Calculations on B2NP (space group P3m1) with PBEsol yield a B0 of 221 GPa.
Calculations on trigonal In4NP2Bi (space group P3m1) with PET-MAD-S 1.6 (machine-learned potential) yield a B0 of 61 GPa.
Calculations on orthorhombic intermetallic NiCuIn (space group Amm2) with HSE06 yield a B0 of 100 GPa.
Calculations on orthorhombic silver niobium selenide (AgNbSe3) (space group Cmcm) with PET-OMat-S (machine-learned potential) yield a B0 of 64 GPa.
Calculations on tetragonal intermetallic TiIr4Al5 (space group P4/mmm) with MACE-MPA-0 (machine-learned potential) yield a B0 of 210 GPa.
Calculations on cubic intermetallic ScZrRuRh (space group F-43m) with PET-OMat-S (machine-learned potential) yield a B0 of 154 GPa.
Calculations on rhombohedral intermetallic Ta2W4Nb (space group R-3m) with PET-MAD-S 1.6 (machine-learned potential) yield a B0 of 187 GPa.
Calculations on rhombohedral yttrium cadmium indium oxide (YCdInO4) (space group R3m) with MACE-MPA-0 (machine-learned potential) yield a B0 of 125 GPa.
With SevenNet-l3i5 (machine-learned potential), we obtain for trigonal intermetallic V2MoCo9 (space group P-3m1) a B0 of 273 GPa.
Calculations on monoclinic Au2HgSnSeTe3 (space group Cm) with PBEsol yield a B0 of 48 GPa.
With PET-OMAD-S (machine-learned potential), we obtain for Cd2Mg2SSe3 (space group P3m1) a B0 of 51 GPa.
Calculations on tetragonal Sr3AsIBr2 (space group P4/mmm) with LDA yield a B0 of 36 GPa.
With PBEsol, we obtain for tetragonal intermetallic AgScZr2 (space group P4mm) a B0 of 91 GPa.
With HSE06, we obtain for trigonal intermetallic BaCaZn2Al2 (space group P-3m1) a B0 of 42 GPa.
With HSE06, we obtain for tetragonal intermetallic Sc4PdHg (space group P4/mmm) a B0 of 78 GPa.
Calculations on monoclinic magnesium mercury zinc oxide (MgHg2ZnO4) (space group Cm) with MACE-MPA-0 (machine-learned potential) yield a B0 of 98 GPa.